Computed values

Formula & Symmetry & System & Theory & Remark & Result \\
\hline
In8NiSc2 & P4/mmm, No. 123 & - & MACE-MPA-0 (machine-learned potential) & - & Hill-averaged shear modulus GH 24.95 GPa; Hill Young's modulus EH 65.97 GPa; elastic stiffness coefficient c11 95.53 GPa; elastic stiffness coefficient c12 44.69 GPa; elastic stiffness coefficient c13 46.78 GPa; elastic stiffness coefficient c33 89.69 GPa \\
ScMnAl & Imma & - & MACE-MPA-0 (machine-learned potential) & - & Hill-averaged shear modulus GH 50.60 GPa; Hill Young's modulus EH 126.9 GPa; Poisson's ratio from the Hill-averaged bulk and shear moduli 0.254; vL (polycrystal) 6.016 km s⁻¹; S-wave velocity of the polycrystalline material 3.454 km s⁻¹; Debye temperature from elastic constants 448.1 K \\
La8Hg2Ag & C2/m & - & PET-MAD-S 1.6 (machine-learned potential) & doubtful: it relaxed to a cell whose proportions differ from the given one's by over 8% & Hill-averaged shear modulus GH 9.90 GPa; Hill Young's modulus EH 27.28 GPa; Poisson's ratio from the Hill-averaged bulk and shear moduli 0.378; vL (polycrystal) 2.565 km s⁻¹; S-wave velocity of the polycrystalline material 1.137 km s⁻¹; Debye temperature from elastic constants 120.4 K \\
Ca2BO3F & R-3c & - & r²SCAN & - & Hill-averaged shear modulus GH 7.65 GPa; Hill Young's modulus EH 21.96 GPa; elastic stiffness coefficient c11 79.96 GPa; elastic stiffness coefficient c12 43.95 GPa; elastic stiffness coefficient c13 44.94 GPa \\
GaV2Ge & P6_3/mmc, No. 194 & - & PBEsol & - & Hill-averaged shear modulus GH 41.41 GPa; Hill Young's modulus EH 112.5 GPa; elastic stiffness coefficient c11 144.2 GPa; elastic stiffness coefficient c12 113.4 GPa; elastic stiffness coefficient c13 133.1 GPa; elastic stiffness coefficient c33 178.6 GPa \\
Mn3SrO4 & Cmmm, No. 65 & - & MACE-MPA-0 (machine-learned potential) & - & Hill-averaged shear modulus GH 34.66 GPa; Hill Young's modulus EH 89.84 GPa; Poisson's ratio from the Hill-averaged bulk and shear moduli 0.296; vL (polycrystal) 5.289 km s⁻¹; S-wave velocity of the polycrystalline material 2.847 km s⁻¹; Debye temperature from elastic constants 380.7 K \\
Ir3MoTi4 & I4/mmm, No. 139 & - & PET-OMat-S (machine-learned potential) & - & Hill-averaged shear modulus GH 84.88 GPa; Hill Young's modulus EH 224.3 GPa; elastic stiffness coefficient c11 330.0 GPa; elastic stiffness coefficient c12 142.2 GPa; elastic stiffness coefficient c13 148.4 GPa; elastic stiffness coefficient c33 348.8 GPa \\
Bi2Ti3ScP2 & P-6m2, No. 187 & P3m1 order with 28% unlike pairs & PET-OMAD-S (machine-learned potential) & - & Hill-averaged shear modulus GH 47.92 GPa; Hill Young's modulus EH 123.6 GPa; largest normal-mode wavenumber at the simulation cell's Brillouin-zone center 406.9 cm^-1; Poisson's ratio from the Hill-averaged bulk and shear moduli 0.289; vL (polycrystal) 4.707 km s⁻¹; S-wave velocity of the polycrystalline material 2.562 km s⁻¹ \\
NaMgBiI6 & P312 & - & PBEsol & - & Hill-averaged shear modulus GH 6.20 GPa; Hill Young's modulus EH 16.35 GPa; elastic stiffness coefficient c11 28.61 GPa; elastic stiffness coefficient c12 13.96 GPa; elastic stiffness coefficient c13 9.14 GPa \\
Sc4GeTe3 & Cmmm, No. 65 & Immm order with 42% unlike pairs & MACE-MPA-0 (machine-learned potential) & - & Hill-averaged shear modulus GH 38.63 GPa; Hill Young's modulus EH 95.68 GPa; largest normal-mode wavenumber at the simulation cell's Brillouin-zone center 220.1 cm^-1; energy difference ΔE with respect to the Cmmm ordered configuration 0.000 meV atom⁻¹; Poisson's ratio from the Hill-averaged bulk and shear moduli 0.239; vL (polycrystal) 4.593 km s⁻¹ \\
AlTlPo2 & I4/mcm, No. 140 & - & PBEsol & - & Hill-averaged shear modulus GH 15.47 GPa; Hill Young's modulus EH 39.26 GPa; elastic stiffness coefficient c11 38.86 GPa; elastic stiffness coefficient c12 19.91 GPa; elastic stiffness coefficient c13 19.55 GPa; elastic stiffness coefficient c33 64.88 GPa \\
CdZnCaSeO6 & R3, No. 146 & - & MACE-MPA-0 (machine-learned potential) & - & Hill-averaged shear modulus GH 56.73 GPa; Hill Young's modulus EH 147.5 GPa; elastic stiffness coefficient c11 212.1 GPa; elastic stiffness coefficient c12 81.20 GPa; elastic stiffness coefficient c13 88.93 GPa; elastic stiffness coefficient c33 169.6 GPa \\